First-principles data

crystal & symmetry & system & theory & remark & result \\
\hline
Ru2Rh2NiAl5 & - & (110) film, about 8 Å thick, with Cu for the outermost Ru & r2SCAN & - & work function Φ 4.9 eV \\
ZrSnTe₄ & Cmc2₁ & - & HSE06 & - & calculated energy gap 0.6 eV \\
Zr₂TiS₄Se₂ & Cm & - & r2SCAN+D3(BJ) & - & minimum optical phonon frequency ω_min at the Γ point (imaginary modes negative) 59.25 cm-1 \\
KTlTe₅ & Cm & point defect v_K×, 28-atom host supercell & TM & - & electronic DOS in a window of about ±0.4 eV centered on the Fermi energy 0.388 states/eV per atom \\
Mg₂PdZn₅ & I4/mmm & - & r2SCAN & doubtful: the k-mesh, or the interpolation on it, may be too coarse & lattice parameter along the a axis 5.460 Å; cell parameter along the c axis 8.171 Å \\
Y5SnTe4 & I4/m & neutral Te vacancy, 30-atom cell, from the pure elements & r2SCAN & - & formation energy E_f 4.0 eV \\
HfTiGe₄ & Amm2 & (010) face, thickness t = 3.7 Å & vdW-DF2 & doubtful: it includes the strain energy of another functional's geometry & surface energy γ 1.0 J/m2 \\
Ag₂Cu₇ & R3̄ & (112̄0) face, thickness t = 6.8 Å & LDA & doubtful: the k-mesh, or the interpolation on it, may be too coarse & work function Φ 4.9 eV \\
Mn2Ti3O8 & C2/m & - & SOGGA & not the ground state; doubtful: it includes the strain energy of another functional's geometry & formation energy -2.5 eV/atom \\
Cd₅ZnS₅Te & P3m1 & point defect Hg_Cd (site 3 of 5), 1 in every 20 substituted & BEEF-vdW & doubtful: it includes the strain energy of another functional's geometry & ΔE_sub 1.3 eV \\
V₅S₈ & C2/m & point defect B_S (site 2 of 3), 1 in every 16 substituted & r2SCAN+rVV10 & doubtful: the moment doesn't fit the electron count, so bands are partly filled on this k-mesh & total spin magnetic moment of the cell 14.79 μ_B; maximum site-projected spin moment 1.925 μ_B \\
Nb₈N & P4₂/mnm & point defect C_N, 1 in every 4 substituted & r2SCAN & - & electronic DOS in a window of about ±0.4 eV centered on the Fermi energy 0.897 states/eV per atom \\